Simulation summary

* tetragonal PbAl$_{2}$SnO$_{6}$ (lead aluminum tin oxide) (I-42m): PBE0@PBE computed energy band gap 2.10 eV
* orthorhombic MgPb$_{2}$S$_{2}$Se (Imm2), ε$_{biax}$ = -1.5% in the (001) plane: PBE+D3(BJ) computed energy band gap 0.39 eV
* trigonal PtSe$_{2}$ (platinum selenide) (P-3m1), constrained to the PtS$_{2}$ lattice: DFT-HSE06 computed energy band gap 0.00 eV; vs observed: PtSe2 (1T, P-3m1): band gap = 0.62 eV (film, bilayer, scanning tunneling spectroscopy)
* zinc-blende AlP (F-43m): DFT-PBE computed energy band gap 1.59 eV; vs observed: band gap = 2.45 eV (300 K)
* monoclinic InGaAlP$_{3}$ (indium gallium aluminum phosphide) (Cm), +1% strain along [010], no Poisson relaxation: PBE0@PBE computed energy band gap 2.87 eV
* GeSi2O6 (C2), -1.2% uniaxial strain along [001]: HSE06@PBE computed energy band gap 6.70 eV
* orthorhombic intermetallic Cu$_{4}$In$_{3}$Sn (Pmm2), +2.4% strain along [001], no Poisson relaxation: DFT-r2SCAN computed energy band gap 0.00 eV
* rhombohedral ordered Na$_{0.8}$Li$_{0.2}$F (R-3m), +1% uniaxial strain parallel to [0001]: PBE+D3 computed energy band gap 6.47 eV
* hexagonal WS$_{2}$ (tungsten sulfide) (P6$_{3}$/mmc), +2.4% strain along [11-20], no Poisson relaxation: GW (G0W0@PBE) (remark: doubtful: the step to a band edge, which was taken from another method's bands, may not hold here) computed energy band gap 1.31 eV; vs observed: unstrained WS2 (2H, P63/mmc): band gap = 1.35 eV (bulk)
* Mo2AsP (P-6m2), on the lattice of Ta2AsP: DFT-r2SCAN computed energy band gap 0.00 eV
* orthorhombic IrWO$_{5}$ (iridium tungsten oxide) (Amm2), -2% uniaxial strain parallel to [010]: DFT-r2SCAN computed energy band gap 0.00 eV
* hexagonal intermetallic NbGa$_{2}$ (P6/mmm): DFT-PBE computed energy band gap 0.00 eV
* orthorhombic Al$_{3}$AsGa$_{3}$P$_{5}$ (Pmm2): DFT-PBE computed energy band gap 1.42 eV
* WMoO6 (Cmm2), started as Cmm2 (form 1): RPBE computed energy band gap 1.24 eV
* MgZnSi2O6 (R3), -2.4% uniaxial strain along [11-20]: DFT-r2SCAN computed energy band gap 5.55 eV
* cubic F$_{6}$Rb$_{2}$Si (Fm-3m), constrained to the K$_{2}$SiF$_{6}$ lattice: HSE06@PBE computed energy band gap 10.22 eV